Calculated properties

ferroelectric Pca2_1 HfO₂(001) film sandwiched between Cr(110) electrodes under short-circuit conditions, body-centred cubic Cr strained onto a film of 8 cation planes, atomically abrupt contacts, single-domain state, zero of polarisation at cubic fluorite by r2SCAN+rVV10 (remark: not checked against measurements; the electrode is strained by up to 5.4%; sensitive to spin) -> electric displacement field at the center of the film 56.1 μC/cm2
a shorted capacitor of tetragonal (P4mm) KNbO3 (001) between V(001) electrodes, 17 cation planes thick, ending in KO, bcc V strained to fit the film, started as one domain, polarity named as it started by r2SCAN+rVV10 (remark: not checked against measurements; the electrode is strained by up to 5.8%; the film split into two opposed domains, so its polarization and field are only means; sensitive to the k-mesh; carriers spilled into the film in r2SCAN+rVV10, so barriers and fields reflect a pinned band edge, not the interface; rough, as the potential in the film isn't linear) -> electric displacement field at the center of the film 9.3 μC/cm2